Compound, Space group, System, Theory, Remark, Result
Ca2SrP2O8, R-3m, +2.4% uniaxial strain along [0001], PBEsol+D3(BJ), doubtful, hole conductivity effective mass (directional harmonic mean) 1.504 m_0
ordered CuGa0.5In0.5O2, "P-3m1, trigonal", -, PBEsol, doubtful, hole conductivity effective mass (directional harmonic mean) 2.925 m_0
α-Si3N4, P31c, -1% biaxial strain in the (0001) plane, PBE+D3(BJ), -, hole conductivity effective mass (directional harmonic mean) 1.504 m_0
ZrSiC2, "P3m1, trigonal", -, revPBE, -, hole conductivity effective mass (directional harmonic mean) 0.626 m_0
ordered In0.4Ga0.2Al0.4P, "Cm, monoclinic", "(001) biaxial strain, ε = -1%", AM05, -, hole conductivity effective mass (directional harmonic mean) 0.250 m_0
Sc5InN6, "P-3m1, trigonal", -, PBEsol, doubtful: the gap is so narrow that the bands may be inverted, hole conductivity effective mass (directional harmonic mean) 0.371 m_0
ordered PbHf0.5Ti0.5O3, "P4mm, tetragonal", -, PBE+U, -, hole conductivity effective mass (directional harmonic mean) 0.553 m_0; relative energy vs. the Amm2 polymorph -4.37 meV atom⁻¹
MnZn2S3, "I-4m2, tetragonal", -, PBE, doubtful, hole conductivity effective mass (directional harmonic mean) 2.653 m_0
AgLiS, "Cmcm, orthorhombic", -, LDA, -, hole conductivity effective mass (directional harmonic mean) 0.868 m_0; GH 9.62 GPa; isotropic Young's modulus in the Voigt–Reuss–Hill (VRH) scheme 25.55 GPa; Poisson's ratio (Hill) 0.328; longitudinal acoustic velocity (polycrystalline average) 2.808 km/s
ordered In0.5Ga0.5AlO3, "Cm, monoclinic", -, PBE, doubtful, hole conductivity effective mass (directional harmonic mean) 1.316 m_0
ordered Sc0.5Ga0.5N, "Cm, monoclinic", -, LDA, -, hole conductivity effective mass (directional harmonic mean) 0.519 m_0
ordered PbZr0.5Hf0.5O3, "Amm2, orthorhombic", -, PBE, -, hole conductivity effective mass (directional harmonic mean) 0.613 m_0